Calculated properties

According to HSE06, Pb4CdS3Se2 in R3m has a lowest optical phonon frequency at Γ (imaginary shown as negative) of 31.19 1/cm.

According to rev-vdW-DF2, CaTl2O2 in R-3m has a lowest optical phonon frequency at Γ (imaginary shown as negative) of 35.33 1/cm, a mean κ_lat (T = 300 K) of 3.463 W m-1 K-1, a κ_lat ⊥ c at room temperature of 4.717 W m-1 K-1, a c-axis lattice thermal conductivity at room temperature of 0.957 W m-1 K-1 and a direction-averaged lattice contribution to the thermal conductivity at room temperature with every element isotopically pure of 3.485 W m-1 K-1.

According to rVV10, BiN2F5 in Immm (+2.4% shear strain between [010] and [100]) has a lowest optical phonon frequency at Γ (imaginary shown as negative) of 39.61 1/cm.

According to r2SCAN, SrThF6 in R-3 has a lowest optical phonon frequency at Γ (imaginary shown as negative) of 25.19 1/cm.

At the r2SCAN+rVV10 level, PtSSe in Pmn21 shows a lowest optical phonon frequency at Γ (imaginary shown as negative) of 25.29 1/cm.

According to rVV10, antimonselite (antimony selenide) (under uniaxial strain of +2% in the [001] direction, other dimensions fixed) has a lowest optical phonon frequency at Γ (imaginary shown as negative) of 11.74 1/cm.

At the PBEsol level, hcp Cd in P63/mmc (remark: doubtful: it relaxed to a cell whose proportions differ from the given one's by over 8%) shows a lowest optical phonon frequency at Γ (imaginary shown as negative) of 42.99 1/cm, a phonon-induced electrical resistivity parallel to the basal plane at room temperature of 8.513 μΩ-cm, an e-ph resistivity at room temperature (I ∥ c) of 7.776 μΩ-cm, a total EPC strength λ of 0.471 and an electron mean free path at room temperature of 14.09 nm. When it is measured, the resistivity is 6.8 μΩ cm (in the basal plane, 298 K), the resistivity is 7.79 μΩ cm (hcp, along c, 298 K) and the electron–phonon coupling constant is 0.4 (empirical, from tunnelling, Tc and specific heat).

At the r2SCAN level, In2GaP2Bi in Cm shows a lowest optical phonon frequency at Γ (imaginary shown as negative) of 32.09 1/cm.

According to PBEsol, Cd2Zn3O5 in Cm (+1.2% uniaxial strain along [100]) has a lowest optical phonon frequency at Γ (imaginary shown as negative) of 55.93 1/cm.

According to PBEsol, Zn2STe in P3m1 has a lowest optical phonon frequency at Γ (imaginary shown as negative) of 34.43 1/cm.

At the HSE06 level, MoVAl6 in P4/mmm shows a lowest optical phonon frequency at Γ (imaginary shown as negative) of 149.5 1/cm.

At the r2SCAN level, LuNi4Au in F-43m shows a lowest optical phonon frequency at Γ (imaginary shown as negative) of 109.4 1/cm.

According to HSE06, Ir3In2Al in P4/mmm (+2.4% biaxial strain in the (001) plane) has a lowest optical phonon frequency at Γ (imaginary shown as negative) of 66.12 1/cm.

According to PET-MAD-S 1.6 (machine-learned potential), Ti4PdPt3Ge4 in P-43m has a lowest optical phonon frequency at Γ (imaginary shown as negative) of 102.7 1/cm.

According to PET-OMat-S (machine-learned potential), antiperovskite Sc3InN (uniaxially strained by -1.2% along [110]) has a lowest optical phonon frequency at Γ (imaginary shown as negative) of 145.3 1/cm.

At the PET-OMat-S (machine-learned potential) level, ErCoZn in Imma shows a lowest optical phonon frequency at Γ (imaginary shown as negative) of 50.51 1/cm.

At the MACE-MPA-0 (machine-learned potential) level, RhIn2 in Cmc21 (-3% uniaxial strain along [001]) shows a lowest optical phonon frequency at Γ (imaginary shown as negative) of 33.21 1/cm.

At the r2SCAN level, La2Ge2Se in R-3m shows a lowest optical phonon frequency at Γ (imaginary shown as negative) of 87.37 1/cm.

According to PBEsol, Ca2MgTeO6 in C2/m has a lowest optical phonon frequency at Γ (imaginary shown as negative) of 90.71 1/cm, a one-third of the trace of the high-frequency dielectric tensor of 3.731 and a long-wavelength index of refraction (isotropic average) of 1.932.

According to SevenNet-l3i5 (machine-learned potential), CaGaH5 in P21 (under biaxial strain of +3% in the (001) plane, other dimensions fixed) (remark: doubtful: it relaxed to a cell whose proportions differ from the given one's by over 8%) has a lowest optical phonon frequency at Γ (imaginary shown as negative) of 42.55 1/cm.

According to rVV10, TaV3S4Se4 in P3m1 has a lowest optical phonon frequency at Γ (imaginary shown as negative) of 14.48 1/cm.

According to r2SCAN, Ta2NbV3Mn6 in Cmmm has a lowest optical phonon frequency at Γ (imaginary shown as negative) of 118.8 1/cm.

According to rigid-ion Morse (force field), scheelite-type zirconium germanate (at 10 GPa) has a lowest optical phonon frequency at Γ (imaginary shown as negative) of 172.4 1/cm.

At the PBEsol level, Sr2MgAg in P4mm shows a lowest optical phonon frequency at Γ (imaginary shown as negative) of 61.44 1/cm.